With r2SCAN+rVV10, we obtain for monoclinic HfO₂, space group P21/c (pinned to the (011) surface mesh of the polar phase at -1% biaxial strain, own lowest-energy film orientation) (remark: not checked against measurements) a shortest edge of the pseudocubic cell of 5.097 Å, a middle edge of the pseudocubic cell of 5.179 Å and a longest edge of the pseudocubic cell of 5.375 Å.
Calculations on oxygen vacancy in TiN(001)/m-HfO₂(010)/TiN(001) stack (+3.7 O/nm²) (monoclinic HfO₂ region, 9.6 Å away from the last atomic plane of the electrode at interface 1, bonded to 4×Hf, 9.4×10¹³ cm⁻²) with hybrid DFT (HSE06) (remark: one site in one model; includes a wider rearrangement of the stack; not checked against measurements) yield a formation energy at the electrode's Fermi level (against O2 molecules) of 6.43 eV, a scavenging energy to move this site's O into the electrode (negative if favourable) (on an inner site of the electrode's N, which is pushed towards the interface or into it) of 7.46 eV, a scavenging energy to move this site's O into the electrode (negative if favourable) (in a vacancy of N that the electrode already has) of 2.63 eV and an energy to move this site's O to the nearer interface (negative if favourable) of 4.28 eV.
Calculations on a substitutional phosphorus impurity at the silicon site neighboring a substitutional fluorine impurity at the oxygen site in alpha-quartz silicon dioxide (lowest-energy configuration for each charge state) with hybrid DFT (HSE06) (remark: not checked against measurements) yield a relaxation volume (charge 0) of 16.9 Å³, a slope of the formation energy with tensile biaxial strain in the (001) plane (charge 0) of -73 meV/%, a slope of the formation energy with tensile strain under uniaxial stress along [100] (charge 0, minimum over orientations) of -49 meV/% and a slope of the formation energy with tensile strain under uniaxial stress along [100] (charge 0, maximum over orientations) of -19 meV/%.
With rev-vdW-DF2, we obtain for SiClOC(CH3)(CHC(CH3)(O)) adsorbed on Co/Si-terminated CoSi2(110) (remark: this method missed its lab check) a formation energy (against CH4(g), H2O(g), SiH4(g), HCl(g) and H2(g)) of 2.00 eV.
Calculations on gaseous Ni(CO)2(OH2) (name: aquadicarbonylnickel) with PBE0-D3(BJ)//ωB97X-D3(BJ) (remark: not checked against measurements; the double hybrid and the other functionals disagree) yield a vertical ionization energy of 7.32 eV, an adiabatic ionization energy of 6.70 eV, an adiabatic electron affinity (the anion is in loosely held pieces) of 0.62 eV and an anion vertical detachment energy (the anion is in loosely held pieces) of 1.29 eV.
With transition-state theory on optB88-vdW//r2SCAN+rVV10, we obtain for H2 adsorbed on a full inhibitor layer of 1,3-dimethylimidazol-2-ylidene (bound by IMe → C5H7N2* + ½ H2; 2.6 per nm²) on clean molybdenum (110) surface (supercell area of 1.54 nm²) (remark: r2SCAN+rVV10 missed its lab check on layers' densities and losses) a Arrhenius activation energy of molecular desorption (250 °C) of 0.02 eV, a log10 of the rate constant of molecular desorption in s⁻¹ (150 °C) of 12.5, a log10 of the rate constant of molecular desorption in s⁻¹ (250 °C) of 12.5, a log10 of the rate constant of molecular desorption in s⁻¹ (350 °C) of 12.6 and a log10 of the rate constant of molecular desorption in s⁻¹ (450 °C) of 12.6.
Calculations on a bilayer of H-WSTe (S-W-Te from the bottom) on WSe2 with its upper layer shifted 1/6 of the cell's long diagonal from AbA AcA stacking (sites lettered from the bottom, anions in capitals, strained to a common lattice, AbA BaB is at 1/3) with r2SCAN+rVV10 (remark: not checked against measurements) yield an energy relative to AbA BaB stacking of 46.25 meV per unit cell, an interlayer spacing between the facing atomic planes of 3.504 Å and an electrostatic potential step (vacuum above minus below) of 1415.2 mV.
Calculations on Ru1 Sc1 Si1 (Pnma) with r2SCAN+SOC (remark: not checked against measurements) yield a product ρλ of resistivity and mean free path (constant mean free path, along a) of 25.1 ×10⁻¹⁶ Ω m², a product ρλ of resistivity and mean free path (constant mean free path, along b) of 9.90 ×10⁻¹⁶ Ω m², a product ρλ of resistivity and mean free path (constant mean free path, along c) of 13.7 ×10⁻¹⁶ Ω m² and a product ρλ of resistivity and mean free path (constant mean free path, averaged over directions) of 14.0 ×10⁻¹⁶ Ω m².